Within ωB97M-V//ωB97X-D3(BJ), the gas-phase dissociation ZrMe(OMe)⁻ → ZrMe⁻ + OCH3 (remark: not checked against measurements) is found to have a ΔE_diss(0 K) of 4.95 eV. F at the coincidence interface of Ir(111) with Ti(0001) (one solute atom per 1.02 nm², matched at 16:13 surface cells, rotated by 13.9°, Ti strained by 2.7% and 2.7%) was studied in r²SCAN (remark: not checked against measurements; an idealized interface, with no sites tried inside the Ti; the interface's composition is only metastable; a lower structure may exist; a lower, rearranged form isn't counted; the conductor would break within itself first), where its E_seg^FS, solute from a bulk substitutional site in Ir to the Ir fracture surface (negative = binding) equals -4.33 eV. Within r²SCAN + T-matrix and Boltzmann transport, Al at the C position (Al_C) in 4H-SiC (4H polytype, C(h) site, q = -1, no phonon-carrier scattering, defect concentration 1×10²⁰ cm⁻³, directionally averaged) (remark: this method missed its lab check on dopants that give free carriers; the defect's scattering is probably a little low) is found to have a lattice thermal conductivity κL at room temperature including only the force-constant perturbation of the defect of 228 W m-1 K-1. KAg₂ in P6₃/mmc (structure optimized with r2SCAN) was studied in LAK + Boltzmann transport with a constant mean free path (remark: not checked against measurements), where its orbital MR (B ⊥ I, Bλ = 100 T nm, three-axis average) equals 1.0 %, its orbital MR (B ⊥ I, Bλ = 1000 T nm, three-axis average) equals 34 %, its three-axis-averaged longitudinal orbital magnetoresistance at Bλ = 100 T·nm equals 0.30 % and its three-axis-averaged longitudinal orbital magnetoresistance at Bλ = 1000 T·nm equals 8.4 %. LiYGa₄ in P-6m2 (structure optimized with r2SCAN) was studied in PBEsol + Boltzmann transport with a constant mean free path (remark: the same calculation in r2SCAN missed its lab check; the mean Hall coefficient's sign depends on the scattering that is assumed), where its ordinary Hall effect (OHE) coefficient in a weak a-axis magnetic field at 295 K (negative for electrons) equals -27.9 ×10⁻¹⁰ m³/C, its ordinary part of the weak-field Hall coefficient at 295 K for H//c (RH < 0 if electron-like) equals 6.36 ×10⁻¹⁰ m³/C and its ordinary ⟨RH⟩ (295 K, B → 0, orientation average) equals -16.5 ×10⁻¹⁰ m³/C. the reaction S(O)₂(OH)(OOH) + GeH₂(GeH₃)₂ → H₂SO₄ + GeH₂(GeH₃)(OGeH₃) in aqueous solution (in pure water, 1 M undissociated molecules, continuum solvation only) was studied in PBE0-D3(BJ)/SMD//B3LYP-D4 (remark: checked against only a few measurements), where its ΔrG(25 °C) equals -347.2 kJ mol⁻¹. the CH₂CNHCH adsorbate on the Co/Si-terminated CoSi(100) facet was studied in rev-vdW-DF2, where its shortest interfacial C–Co bond, adsorbate C to surface Co equals 1.85 Å, its shortest interfacial C–Si bond, adsorbate C to surface Si equals 1.86 Å, its d_max(C-H) within the adsorbate equals 1.10 Å, its d_max(C-N) within the adsorbate equals 1.42 Å, its N–H bond length in the adsorbate equals 1.02 Å and its intramolecular C–C bond length of the adsorbed species equals 1.41 Å. A Zn atom (bonded to 4 O; 2.54 Å from the defect) at interstitial H (charge +1; as a hydroxyl; nearest metals Zn at 2.4 Å, Zn at 2.4 Å, Zn at 2.5 Å, Zn at 2.9 Å and Zn at 2.9 Å) in amorphous In-Zn oxide (In:Zn = 1:3) was studied in r²SCAN (remark: such values missed their lab check; a learned potential made the glass), where its ⁶⁷Zn quadrupolar coupling constant C_Q equals 29.3 MHz and its ηQ equals 0.77. The reaction Ge-H* + SiHCl3 → Ge-Cl* + SiH2Cl2 on H-terminated Si₀.₅Ge₀.₅(100)-(2×1) (one H per dimer atom) (surface cell area 1.22 nm²) was studied in ωB97M-V//r²SCAN+rVV10 (remark: not checked against measurements; one random arrangement of the alloy), where its ΔE_rxn (separated reactants → adsorbed products) equals -0.11 eV, its E(separated products) − E(separated reactants) equals 0.18 eV and its reaction energy for desorption of the gaseous product equals 0.29 eV. Within r²SCAN-D4//PBE0-D3(BJ), the gas-phase reaction Ta(NEt)(OiPr)3 → Ta(NEt)H(OiPr)2 + Me2CO (remark: not checked against measurements) is found to have a reaction enthalpy at 298 K of 201.0 kJ mol⁻¹. The reaction O-H* + HfCpCl3 → O-HfCl3* + CpH (HfCpCl3 = trichloro(cyclopentadienyl)hafnium) on amorphous TiO2 with 4.1 OH per nm² (1.46 nm² cell, gas at 10 Pa) was studied in transition-state theory on HSE06-D3(BJ)//r²SCAN+rVV10 (remark: r2SCAN+rVV10 missed its lab check on sticking probabilities; one patch of a glass that a learned potential made; with estimated vibrations), where its log10 of the net rate per site in s⁻¹ at 150 °C, ignoring competing reactions equals -1.2, its log10 of the net rate per site in s⁻¹ at 250 °C, ignoring competing reactions equals 1.5, its log10 of the net rate per site in s⁻¹ at 350 °C, ignoring competing reactions equals 3.0 and its log10 of the net rate per site in s⁻¹ at 450 °C, ignoring competing reactions equals 2.6. The band of the symmetric Si-O stretch of O bonded to two Si (mixed with the motion of the slab's own bonds; skeletal bend at Si bonded to C and three O; one mode per cell) at the reacting site after the step O-H* + SiPh(OMe)3 → O-SiPh(OMe)2* + MeOH on hydroxylated α-cristobalite SiO₂(101) (single silanols, 4.9 OH/nm²) (1.6 nm² surface cell) was studied in r²SCAN+rVV10 (remark: not checked against measurements; the product may have lower forms; less sure, as it couples to atoms that were held), where its IIR per cell (E ⊥ surface) equals 0.3 km/mol.